DFT results

| formula | symmetry | case | theory | remark | specific surface energy [J/m2] |
|---|---|---|---|---|---|
| Rb2HgSe2 | Ibam | (011) surface | r²SCAN+rVV10 | - | 0.3 |
| BaSm2Te4 | Pnma | (201)-oriented surface | r²SCAN+rVV10 | may be polar | 0.7 |
| Ca4Ga2N | I41/amd | (103)-oriented surface | DFT-r2SCAN | - | 0.8 |
| LiPdSi | P63/mmc | (10-12) surface | DFT-r2SCAN | - | 0.8 |
| ordered Mg0.8Cd0.2Te | I-4 | (130)-oriented surface | r²SCAN+rVV10 | - | 0.5 |
| ZrIrSb | F-43m | (111) surface | DFT-r2SCAN | may be polar | 1.8 |
| YAu4Zn6 | P-6m2 | (11-20)-oriented surface | DFT-r2SCAN | - | 1.0 |
| Sr3CaS4 | Cmmm | (010) surface | r²SCAN+rVV10 | - | 0.6 |
| Ba2Pd7 | R-3m | (10-11) surface | DFT-r2SCAN | - | 1.1 |
| Li8Hg | I4/mmm | (101)-oriented surface | DFT-r2SCAN | - | 0.6 |
| TiZn8Si7Sb16 | I-4 | (103) surface | DFT-r2SCAN | may be polar | 0.6 |
| CaMgAg | Pnma | (100) surface | r²SCAN+rVV10 | - | 0.9 |
| ordered In0.75Al0.25N | Cm | (010)-oriented surface | r²SCAN+rVV10 | - | 1.7 |
| YCo3Ga2 | P6/mmm | (0001)-oriented surface | DFT-r2SCAN | - | 1.8 |
| Hf4BN3 | R-3m | (01-18) surface | r²SCAN+rVV10 | - | 1.9 |
| PrUTe6 | Amm2 | (001) surface | r²SCAN+rVV10 | - | 0.2 |
| Sr2Mg7 | R-3m | (0001) surface | DFT-r2SCAN | - | 0.7 |
| La13Ga2 | P-1 | (012)-oriented surface | DFT-r2SCAN | perhaps lowered by a distortion | 0.8 |
| Sr3Sc2O6 | I4/mmm | (102)-oriented surface | DFT-r2SCAN | - | 1.0 |
| RbPbBr3 | Cmcm | (132) surface | r²SCAN+rVV10 | - | 0.3 |
| G-phase Hf6Co7Al16 | - | (100)-oriented surface | DFT-r2SCAN | - | 2.2 |
| β′-NbRu | - | (101)-oriented surface | DFT-r2SCAN | - | 2.0 |
| HfCrCo | Amm2 | (101)-oriented surface | DFT-r2SCAN | - | 2.5 |
| PtSi15C16 | Cm | (010)-oriented surface | DFT-r2SCAN | - | 2.5 |
| B2 NiGa | Pm-3m | (211)-oriented surface, without spin polarization | DFT-r2SCAN | - | 1.4 |
| Ca6Co6IBr2 | P-6m2 | (0001)-oriented surface | DFT-r2SCAN | - | 0.3 |
| LaAl4 | I4/mmm | (110)-oriented surface | r²SCAN+rVV10 | - | 1.0 |
| NbCrSi | P-62m | (20-21) surface | DFT-r2SCAN | - | 2.3 |
| Mg4Ga8TiSn3N16 | I-4m2 | (100)-oriented surface | DFT-r2SCAN | - | 1.9 |
| Bi2MoO6 | Aea2 | (110)-oriented surface | DFT-r2SCAN | - | 0.6 |
| Ge2P2Se5 | P-3m1 | (0001)-oriented surface | r²SCAN+rVV10 | - | 0.2 |
| BaPd3Cu2 | P6/mmm | (11-20) surface | r²SCAN+rVV10 | - | 1.6 |